Calculations on silicon-III (001) (H-terminated 13.3 Å slab) with rev-vdW-DF2 (remark: doubtful: it includes the strain energy of another functional's geometry) yield a surface energy relative to the bulk and H2 molecules of 0.224 J/m².